Mn₄FeCoNi₂ (space group Pmmm, no. 47) (1 + 1 superlattice) was studied in PBEsol+DMFT, where its maximum PM-phase persistent d-shell moment equals 1.379 Bohr magnetons, its max. instantaneous d moment equals 2.421 Bohr magnetons and its quasiparticle mass enhancement factor m*/mb equals 2.539.
D022 NbAl₃ was studied in PBEsol+DMFT, where its maximum PM-phase persistent d-shell moment equals 0.069 Bohr magnetons, its max. instantaneous d moment equals 1.699 Bohr magnetons and its quasiparticle mass enhancement factor m*/mb equals 1.081.
zircon-type LuCrO₄ was studied in PBEsol+DMFT, where its maximum PM-phase persistent d-shell moment equals 0.959 Bohr magnetons, its max. instantaneous d moment equals 1.819 Bohr magnetons and its quasiparticle mass enhancement factor m*/mb equals 2.037.
Within PBEsol+DMFT, LiPd₂ (space group Fd3̄m, no. 227) is found to have a maximum PM-phase persistent d-shell moment of 0.044 Bohr magnetons, a max. instantaneous d moment of 0.651 Bohr magnetons and a quasiparticle mass enhancement factor m*/mb of 1.090.
Within PBEsol+DMFT, La₂Ni₂Au (space group Cmmm, no. 65) is found to have a maximum PM-phase persistent d-shell moment of 0.085 Bohr magnetons, a max. instantaneous d moment of 1.000 Bohr magnetons and a quasiparticle mass enhancement factor m*/mb of 1.179.
NiIrGe₂ (space group Pmc2₁, no. 26) (1 + 1 superlattice) was studied in PBEsol+DMFT, where its maximum PM-phase persistent d-shell moment equals 0.012 Bohr magnetons, its max. instantaneous d moment equals 0.989 Bohr magnetons and its quasiparticle mass enhancement factor m*/mb equals 1.078.
Within PBEsol+DMFT, WFeCo4 (space group F-43m) is found to have a maximum PM-phase persistent d-shell moment of 2.029 Bohr magnetons and a max. instantaneous d moment of 2.461 Bohr magnetons.
Within PBEsol+DMFT, HfNbSi₂C₄ (space group Pm, no. 6) (1 + 1 superlattice) is found to have a maximum PM-phase persistent d-shell moment of 0.125 Bohr magnetons, a max. instantaneous d moment of 1.644 Bohr magnetons and a quasiparticle mass enhancement factor m*/mb of 1.061.
Within PBEsol+DMFT, V₆RhGa (space group Pm3̄, no. 200) is found to have a maximum PM-phase persistent d-shell moment of 0.274 Bohr magnetons, a max. instantaneous d moment of 1.903 Bohr magnetons and a quasiparticle mass enhancement factor m*/mb of 1.306.
Cr₆CoRh (space group P4̄m2, no. 115) (2 + 2 superlattice) was studied in PBEsol+DMFT, where its maximum PM-phase persistent d-shell moment equals 0.654 Bohr magnetons, its max. instantaneous d moment equals 2.147 Bohr magnetons and its quasiparticle mass enhancement factor m*/mb equals 1.551.
FePd₅ (space group Cmmm, no. 65) was studied in PBEsol+DMFT, where its maximum PM-phase persistent d-shell moment equals 3.074 Bohr magnetons and its max. instantaneous d moment equals 3.171 Bohr magnetons.
Zn₃Ir₃Co₂ (space group Pmmn, no. 59) (2 + 2 superlattice) was studied in PBEsol+DMFT, where its maximum PM-phase persistent d-shell moment equals 0.504 Bohr magnetons, its max. instantaneous d moment equals 1.507 Bohr magnetons and its quasiparticle mass enhancement factor m*/mb equals 1.460.
IrNi₄ (space group I4/m, no. 87) was studied in PBEsol+DMFT, where its maximum PM-phase persistent d-shell moment equals 0.174 Bohr magnetons, its max. instantaneous d moment equals 1.052 Bohr magnetons and its quasiparticle mass enhancement factor m*/mb equals 1.554.
VFeNiPt (space group P4/mmm, no. 123) (2 + 2 superlattice) was studied in PBEsol+DMFT, where its maximum PM-phase persistent d-shell moment equals 1.121 Bohr magnetons, its max. instantaneous d moment equals 2.108 Bohr magnetons and its quasiparticle mass enhancement factor m*/mb equals 2.031.
Within PBEsol+DMFT, a nanosheet of Ni₂SnTe₂ (two layers, parallel, Te over Te) is found to have a maximum PM-phase persistent d-shell moment of 0.051 Bohr magnetons, a max. instantaneous d moment of 0.975 Bohr magnetons and a quasiparticle mass enhancement factor m*/mb of 1.171.
Within PBEsol+DMFT, TiCo₂Cu (space group P4/mmm, no. 123) is found to have a maximum PM-phase persistent d-shell moment of 0.315 Bohr magnetons, a max. instantaneous d moment of 1.619 Bohr magnetons and a quasiparticle mass enhancement factor m*/mb of 1.573.
Within PBEsol+DMFT, MnNiSi (space group Pnma) is found to have a maximum PM-phase persistent d-shell moment of 2.431 Bohr magnetons and a max. instantaneous d moment of 2.888 Bohr magnetons.
Within PBEsol+DMFT, Hf₄Mo (space group C2/m, no. 12) is found to have a maximum PM-phase persistent d-shell moment of 0.093 Bohr magnetons, a max. instantaneous d moment of 1.733 Bohr magnetons and a quasiparticle mass enhancement factor m*/mb of 1.025.
Within PBEsol+DMFT, Ti₄GeB₂P (space group P6̄m2, no. 187) is found to have a maximum PM-phase persistent d-shell moment of 0.097 Bohr magnetons, a max. instantaneous d moment of 1.557 Bohr magnetons and a quasiparticle mass enhancement factor m*/mb of 1.094.
Within PBEsol+DMFT, Ti₂GaZn₃ (space group R3̄m, no. 166) is found to have a maximum PM-phase persistent d-shell moment of 0.513 Bohr magnetons, a max. instantaneous d moment of 1.773 Bohr magnetons and a quasiparticle mass enhancement factor m*/mb of 1.433.
TiCrMn (space group I4mm, no. 107) was studied in PBEsol+DMFT, where its maximum PM-phase persistent d-shell moment equals 0.158 Bohr magnetons, its max. instantaneous d moment equals 2.004 Bohr magnetons and its quasiparticle mass enhancement factor m*/mb equals 1.249.
Within PBEsol+DMFT, ZrRu₂Si₂ (space group I4/mmm, no. 139) is found to have a maximum PM-phase persistent d-shell moment of 0.020 Bohr magnetons, a max. instantaneous d moment of 1.418 Bohr magnetons and a quasiparticle mass enhancement factor m*/mb of 1.070.
Within PBEsol+DMFT, KNaNbCl2Br4 (space group C2/m) (2 + 2 superlattice) is found to have a maximum PM-phase persistent d-shell moment of 0.944 Bohr magnetons and a max. instantaneous d moment of 1.645 Bohr magnetons.
RhAl₂ (space group Fm3̄m, no. 225) was studied in PBEsol+DMFT, where its maximum PM-phase persistent d-shell moment equals 0.000 Bohr magnetons, its max. instantaneous d moment equals 1.062 Bohr magnetons and its quasiparticle mass enhancement factor m*/mb equals 1.028.
TaWCo₈Cu₂ (space group P4̄m2, no. 115) (1 + 1 superlattice) was studied in PBEsol+DMFT, where its maximum PM-phase persistent d-shell moment equals 0.330 Bohr magnetons, its max. instantaneous d moment equals 1.465 Bohr magnetons and its quasiparticle mass enhancement factor m*/mb equals 1.545.
LaCoSi3 (space group I4mm) was studied in PBEsol+DMFT, where its maximum PM-phase persistent d-shell moment equals 0.054 Bohr magnetons, its max. instantaneous d moment equals 1.339 Bohr magnetons and its quasiparticle mass enhancement factor m*/mb equals 1.101.
W2RuAg (space group P4/mmm) was studied in PBEsol+DMFT, where its maximum PM-phase persistent d-shell moment equals 0.111 Bohr magnetons, its max. instantaneous d moment equals 1.527 Bohr magnetons and its quasiparticle mass enhancement factor m*/mb equals 1.081.
Within PBEsol+DMFT, VSeS (space group P-3m1) (2 + 2 superlattice) is found to have a maximum PM-phase persistent d-shell moment of 0.465 Bohr magnetons, a max. instantaneous d moment of 1.874 Bohr magnetons and a quasiparticle mass enhancement factor m*/mb of 1.456.
Within PBEsol+DMFT, FeRuPt (space group I4mm, no. 107) (remark: not the ground state) is found to have a maximum PM-phase persistent d-shell moment of 1.174 Bohr magnetons, a max. instantaneous d moment of 2.153 Bohr magnetons and a quasiparticle mass enhancement factor m*/mb of 2.124.
Within PBEsol+DMFT, Co₂HfSiGe (space group I4mm, no. 107) (1 + 1 superlattice) is found to have a maximum PM-phase persistent d-shell moment of 0.149 Bohr magnetons, a max. instantaneous d moment of 1.364 Bohr magnetons and a quasiparticle mass enhancement factor m*/mb of 1.269.
FePd₂Ag (space group P4/mmm, no. 123) was studied in PBEsol+DMFT, where its maximum PM-phase persistent d-shell moment equals 2.844 Bohr magnetons and its max. instantaneous d moment equals 2.978 Bohr magnetons.
Within PBEsol+DMFT, GdTi₂Ir₂ (space group I4/mmm, no. 139) is found to have a maximum PM-phase persistent d-shell moment of 0.134 Bohr magnetons, a max. instantaneous d moment of 1.581 Bohr magnetons and a quasiparticle mass enhancement factor m*/mb of 1.086.